In2SeS, selenium-site phosphorus (PSe) in a sheet, site fraction 1/9; WC (remark: doubtful); ionization energy: 5.8 eV
CdS (cadmium sulphide), (11-20) thin film, thickness ≈ 8 Å; BLYP; ionization energy: 5.7 eV
monoclinic MnPS3 (manganese phosphorus trisulfide) [C2/m], nanosheet, layer count 1; rVV10 (remark: not the ground state); ionization energy: 5.4 eV
orthorhombic CsCNS(100) surface [Pnma], 7.9 Å slab; PBE0@PBE; ionization energy: 6.6 eV
orthorhombic Ca2BaAs2(100) surface [Cmc21], 4.6 Å slab; PBEsol; ionization energy: 3.2 eV
trigonal AlInN2(11-20) surface [P3m1], 6.7 Å slab; HSE06@PBE; ionization energy: 6.2 eV
tetragonal Ba2Te3(110) surface [I41md], 4.7 Å slab; HSE06; ionization energy: 4.8 eV
rhombohedral Zn4SSe3(11-20) surface [R3m], 7.9 Å slab; PBEsol; ionization energy: 5.8 eV
monoclinic AlInO3(100) surface [C2/m], 6.4 Å slab; LDA; ionization energy: 7.1 eV
rhombohedral MoSeTe [R3m], nanosheet, 2 ML; LDA (remark: doubtful); ionization energy: 5.7 eV
W2Se3S [Cm], sheet, 1 layer; LDA; ionization energy: 5.7 eV
GaAlP2 [P-4m2], (100) surface, 17.5 Å film; SCAN; ionization energy: 5.8 eV
orthorhombic ZrGeO4 (zirconium germanate) [Cmmm], (010) surface plane, 13.5 Å slab; PBE; ionization energy: 7.3 eV
WSe2 (tungsten diselenide), nanosheet; HSE06@PBE; ionization energy: 5.2 eV
MgCdS2 [P3m1], (11-20) surface, 6.1 Å film; PBE0@PBE; ionization energy: 7.3 eV
Sc2O3 [C2/m], (100) surface, 5.6 Å film; HSE06; ionization energy: 7.3 eV
Ge2TeSe [Pmc21], sheet, 1 layer; vdW-DF-cx (remark: doubtful); ionization energy: 4.4 eV
BaCl2 (barium chloride), (110) thin film, thickness ≈ 10 Å; HSE06@PBE; ionization energy: 7.2 eV
orthorhombic ZnMgO2(010) surface [Pmc21], 16.8 Å slab; r2SCAN; ionization energy: 5.2 eV
3C-SiC [F-43m], (110) surface, 6.2 Å film, hydrogen-capped; HSE06@PBE; ionization energy: 5.8 eV
CsCl (cesium chloride), (001) thin film, approximately 14 Å thick, with Rb on the outermost Cs sites; PBEsol; ionization energy: 6.0 eV
tetragonal ThOSe (thorium oxyselenide) [P4/nmm], (100) surface plane, 8.0 Å slab; r²SCAN+rVV10; ionization energy: 4.9 eV
monoclinic InBi2SbTe6 [Pm], nanosheet, layer count 1; PBE+D3 (remark: doubtful); ionization energy: 5.2 eV
hexagonal BN (boron nitride) [P-6m2], nanosheet, 4 ML; r²SCAN+rVV10 (remark: doubtful); ionization energy: 6.1 eV